Computed values

4H-SiC, Mn on C's site, 4H polytype, quasi-cubic (k) C site, charge +2, 3 unpaired electrons, Mn relaxed off the site, like an interstitial beside a vacancy, no free-carrier scattering, 1e20 defects/cm³, averaged over directions by PBEsol (partly with r2SCAN force constants) + T-matrix and Boltzmann transport (remark: the same calculation in r2SCAN missed its lab check on dopants that give free carriers; the defect's scattering is probably a little low; leaves out scattering by the defect's spin or reorientation; from a small supercell, whose images affect the defect strongly) -> lattice thermal conductivity at 300 K (free paths limited by boundaries to 20 nm) 20.8 W/(m K), lattice thermal conductivity at 300 K (free paths limited by boundaries to 100 nm) 37.9 W/(m K), lattice thermal conductivity at 300 K (free paths limited by boundaries to 1000 nm) 59.2 W/(m K)